DFT results

Task: estimate the hybrid DFT (HSE06) result for C adatom over second-layer C, dangling bond backed by three Si, near the SiO2 interface on polar 4H-SiC (0.5 Å into the amorphous SiO2 from interface 1, the Si face, (0001), of 4H-SiC against SiO2, total charge +1, reaction: among the atoms of C-H + H on an anion, a step that breaks C-H and C-H and forms C-C, Si-C and H-H) (remark: one path at one site in one model; a more direct path may be much lower; more than one step, with one saddle converged; this method missed its lab check).
Answer: E_TS (ref. neutral dangling bond + H2(g) + h⁺ at the 4H-SiC VBM) -1.49 eV